formula	space group	system	theory	surface energy [J/m²]
β-tellurium(VI) oxide	-	(01-12) surface	r2SCAN	1.4
Sr3PtZn3	Imm2	(001) surface	r2SCAN	0.4